Computed values

- LiScPtSn in F-43m: r²SCAN lattice constant a 6.486 Å, density 8.901 g/cm³, mean distance to the nearest neighbour 2.809 Å
- Al2BiAsTe4 in P2/m: HISS calculated band gap 0.00 eV
- ordered Ti₁.₅Hf₀.₅In in P4/mmm: PET-MAD-S 1.6 (machine-learned potential) elastic constant C44 66.12 GPa, Poisson's ratio (Hill average) 0.276, longitudinal speed of sound in a polycrystal 4.515 km/s, transverse speed of sound in a polycrystal 2.510 km/s, elastic Debye temperature 309.2 K
- ZrRuSi₂ in R-3m, using the ZrCoSi₂ cell parameters: r²SCAN lowest optical phonon at the zone centre (negative if imaginary) 190.7 cm⁻¹
- In₂AlN₃ in I-4m2, -0.75% (001) biaxial strain: evGW0@PBEsol calculated band gap 1.21 eV
- InGaSSe in R3m: rev-vdW-DF2 energy of formation -0.55 eV per atom
- CsRbK2S2 in P4mm: PET-MAD-S 1.6 (machine-learned potential) energy of formation -1.26 eV per atom
- ZrSi2C3 in P3m1: GGA-PBEsol (remark: doubtful) mean electronic relative permittivity 14.25, long-wavelength refractive index (mean over directions) 3.775
- CdSc₃N in Pm-3m: PET-OMat-S (machine-learned potential) lowest optical phonon at the zone centre (negative if imaginary) 133.8 cm⁻¹
- Y₂CuAg in Amm2: GGA-PBEsol (remark: without LO-TO splitting) top optical phonon 168 cm⁻¹
- Sc2Zn3Ge in R-3m: r²SCAN energy of formation -0.45 eV per atom
- TiRhAs in F-43m: r²SCAN calculated band gap 1.04 eV